Calculated properties

Compound  Symmetry  Functional  Remark  Formation enthalpy [eV per atom]
Pb2TeCl2  No. 166  optB88-vdW  -  -1.01
TiNbAl2  P4/mmm  DFT-PBEsol  -  -0.38
titanium tantalum silicide Ti2TaSi3  No. 47  DFT-HSE06  -  -0.41
RuNiGe2  P4/mmm  DFT-PBEsol  -  -0.18
sodium lithium calcium phosphide Na2Li2CaP2  No. 166  DFT (LDA)  doubtful: it includes the strain energy of another functional's geometry  -0.73
Pd-Ga-In compound PdGaIn4  No. 123  rSCAN  doubtful: it includes the strain energy of another functional's geometry  -0.25
Ag4Sn2S2Te3Se  No. 1  PET-OMat-S (machine-learned potential)  -  -0.18
La2Rh4NiPtB2  No. 139  DFT-r2SCAN  -  -0.71
Sr2Ca2P2S  No. 139  DFT-HSE06  -  -1.31
titanium molybdenum aluminum carbide Ti5MoAl2C4  No. 156  DFT-r2SCAN  -  -0.84
MgCdHgTe3  Cm  DFT-PBEsol  -  -0.44
AlGa3NAs3  Pm  DFT-PBEsol  -  -0.30
Nb-Pt-Pd compound Nb2PtPd  No. 123  DFT-PBEsol  -  -0.51
B7NAs6  No. 146  PET-OMat-S (machine-learned potential)  -  0.01
La2Ni3Ge  P-6m2  DFT-r2SCAN  -  -0.50
rubidium lanthanum bismuth telluride Rb2LaBiTe4  No. 10  DFT-r2SCAN  -  -1.24
La-Y-Pt compound LaYPt2  No. 38  optB86b-vdW  doubtful: it includes the strain energy of another functional's geometry  -1.22
potassium cesium aluminum silicide KCsAl2Si2  No. 99  r2SCAN+rVV10  doubtful: it includes the strain energy of another functional's geometry  -0.13
Ba-Mg-Zn-Cu compound Ba3Mg2ZnCu6  No. 12  PET-OMAD-S (machine-learned potential)  -  -0.02
tungsten zirconium tantalum germanide WZrTa2Ge2  No. 107  DFT (LDA)  doubtful: it includes the strain energy of another functional's geometry  -0.25
calcium rhodium nickel germanide Ca2RhNiGe2  No. 115  DFT-PBEsol  -  -0.64
Ga3AlP2Sb2  No. 156  DFT-r2SCAN  -  -0.34
Ru-Pd-Al compound Ru2PdAl3  No. 65  DFT-PBEsol  -  -0.82
titanium niobium nitride Ti2Nb3N5  No. 187  DFT (LDA)  doubtful: it includes the strain energy of another functional's geometry  -1.68
Nb-Pt-Ga compound NbPtGa  No. 216  vdW-DF3-opt1  -  -0.59
titanium vanadium aluminum carbide TiV4AlC2  No. 187  optB86b-vdW  doubtful: it includes the strain energy of another functional's geometry  -0.44
Ta-V-Mn compound TaV2Mn  No. 71  DFT (LDA)  -  -0.14
beryllium lithium tin sulfide BeLi2SnS4  No. 82  DFT-PBEsol  -  -0.98
Cu2HgGeS2Se2  Fmm2  DFT-HSE06  -  -0.38
Ru-Ir compound Ru3Ir  No. 194  OFR2  -  -0.05
Pb2Zn3Se3Te2  No. 160  DFT-PBEsol  -  -0.36
beryllium indium aluminum selenide BeInAlSe4  No. 82  DFT (LDA)  -  -0.71